InLa₃O₆ (Cmc2₁) / r²SCAN / mean on site force constant (La): 194 N/m / mean on site force constant (In): 290 N/m / mean on site force constant (O): 135 N/m
Ca₂MnO₆Ta (P2₁/m) / r²SCAN+U / mean on site force constant (Ca): 123 N/m / mean on site force constant (Mn): 273 N/m / mean on site force constant (Ta): 515 N/m / mean on site force constant (O): 195 N/m
Ag2Al2TeS3 (C2) / r²SCAN / mean on site force constant (Ag): 41 N/m / mean on site force constant (Al): 182 N/m / mean on site force constant (Te): 135 N/m / mean on site force constant (S): 145 N/m
TmPd2Si2 (I4/mmm) / r²SCAN / mean on site force constant (Tm): 83 N/m / mean on site force constant (Pd): 129 N/m / mean on site force constant (Si): 168 N/m
Ge₃Ti₅ (P6₃/mcm) / r²SCAN / mean on site force constant (Ti): 165 N/m / mean on site force constant (Ge): 178 N/m
CLa₂N₂O₄Si (P2₁/c) / r²SCAN / mean on site force constant (La): 168 N/m / mean on site force constant (Si): 768 N/m / mean on site force constant (C): 869 N/m / mean on site force constant (O): 265 N/m / mean on site force constant (N): 481 N/m
Ga₄O₉V₂ (P3̄c1) / r²SCAN+U / mean on site force constant (Ga): 260 N/m / mean on site force constant (V): 320 N/m / mean on site force constant (O): 220 N/m
LaAg2O4 (C2/c) / r²SCAN / mean on site force constant (Ag): 283 N/m / mean on site force constant (La): 151 N/m / mean on site force constant (O): 149 N/m
N₄SSr₈ (F4̄3m) / r²SCAN+rVV10 / mean on site force constant (Sr): 93 N/m / mean on site force constant (N): 79 N/m / mean on site force constant (S): 89 N/m
ordered Sr₀.₂Ca₀.₈O (C2/m) / r²SCAN / mean on site force constant (Sr): 157 N/m / mean on site force constant (Ca): 140 N/m / mean on site force constant (O): 114 N/m
Al₉BaFe₂ (P6/mmm) / r²SCAN / mean on site force constant (Ba): 52 N/m / mean on site force constant (Fe): 207 N/m / mean on site force constant (Al): 111 N/m
Ag₂O₄SiZn (I4̄) / r²SCAN / mean on site force constant (Ag): 49 N/m / mean on site force constant (Zn): 181 N/m / mean on site force constant (Si): 674 N/m / mean on site force constant (O): 270 N/m
Fe₃Ni₄ (Immm) / r²SCAN / mean on site force constant (Fe): 156 N/m / mean on site force constant (Ni): 147 N/m
CrCuO₆Te (P4₂nm) / r²SCAN / mean on site force constant (Cu): 237 N/m / mean on site force constant (Cr): 332 N/m / mean on site force constant (Te): 586 N/m / mean on site force constant (O): 221 N/m
Ir₂Te₄Zn (Fd3̄m) / r²SCAN+rVV10 / mean on site force constant (Zn): 72 N/m / mean on site force constant (Ir): 264 N/m / mean on site force constant (Te): 180 N/m
SnSbBS4 (P21) / r²SCAN+rVV10 / mean on site force constant (Sn): 75 N/m / mean on site force constant (Sb): 141 N/m / mean on site force constant (B): 317 N/m / mean on site force constant (S): 156 N/m
La4N2Te3 (Pnma) / r²SCAN+rVV10 / mean on site force constant (La): 144 N/m / mean on site force constant (N): 142 N/m / mean on site force constant (Te): 71 N/m
CrMn₃O₈ (P6₃mc) / r²SCAN+U / mean on site force constant (Mn): 451 N/m / mean on site force constant (Cr): 344 N/m / mean on site force constant (O): 240 N/m
AgAuNiO₄ (Imma) / r²SCAN+U / mean on site force constant (Ag): 81 N/m / mean on site force constant (Ni): 209 N/m / mean on site force constant (Au): 579 N/m / mean on site force constant (O): 170 N/m
CsMnSe₃Sm (Cmcm) / r²SCAN+rVV10 / mean on site force constant (Cs): 27 N/m / mean on site force constant (Sm): 119 N/m / mean on site force constant (Mn): 110 N/m / mean on site force constant (Se): 94 N/m
huangite Al₆CaH₁₂O₂₈S₄ / r²SCAN+rVV10 / mean on site force constant (Ca): 68 N/m / mean on site force constant (Al): 347 N/m / mean on site force constant (H): 273 N/m / mean on site force constant (S): 1284 N/m / mean on site force constant (O): 420 N/m
Cl₅Cs₃Mn (I4/mcm) / r²SCAN+U+rVV10 / mean on site force constant (Cs): 29 N/m / mean on site force constant (Mn): 139 N/m / mean on site force constant (Cl): 49 N/m
LaCu3Rh4O12 (Im-3) / r²SCAN / mean on site force constant (La): 160 N/m / mean on site force constant (Cu): 317 N/m / mean on site force constant (Rh): 427 N/m / mean on site force constant (O): 225 N/m
Na2Mn3Cl8 (R-3m) / r²SCAN+U / mean on site force constant (Na): 28 N/m / mean on site force constant (Mn): 87 N/m / mean on site force constant (Cl): 61 N/m
CdGe₂MgP₄ (I4̄) / r²SCAN / mean on site force constant (Mg): 105 N/m / mean on site force constant (Cd): 95 N/m / mean on site force constant (Ge): 207 N/m / mean on site force constant (P): 175 N/m
matteuccite (NaHSO₄·H₂O) / r²SCAN / mean on site force constant (Na): 52 N/m / mean on site force constant (H): 258 N/m / mean on site force constant (S): 1274 N/m / mean on site force constant (O): 437 N/m
NiO₆Sr₂Te (I4/m) / r²SCAN+U / mean on site force constant (Sr): 109 N/m / mean on site force constant (Ni): 172 N/m / mean on site force constant (Te): 768 N/m / mean on site force constant (O): 197 N/m
CdSe₃Zn₂ (Cc) / r²SCAN+rVV10 / mean on site force constant (Cd): 95 N/m / mean on site force constant (Zn): 99 N/m / mean on site force constant (Se): 135 N/m
F₅Li₂Mn (C2/c) / r²SCAN+U / mean on site force constant (Li): 54 N/m / mean on site force constant (Mn): 431 N/m / mean on site force constant (F): 121 N/m
As₂Sc₃ (Pnma) / r²SCAN / mean on site force constant (Sc): 113 N/m / mean on site force constant (As): 133 N/m
NaTl2RhF6 (Fm-3m) / r²SCAN / mean on site force constant (Na): 65 N/m / mean on site force constant (Tl): 30 N/m / mean on site force constant (Rh): 588 N/m / mean on site force constant (F): 109 N/m
ScSe₃Y (Pnma) / r²SCAN / mean on site force constant (Y): 95 N/m / mean on site force constant (Sc): 123 N/m / mean on site force constant (Se): 102 N/m